Calculated properties

When Cd3Hg4Se2Te5 in R3m is calculated with Stillinger-Weber (force field), the frequency of the lowest Γ-point optical mode (negative values denote imaginary frequencies) is 18.80 cm⁻¹.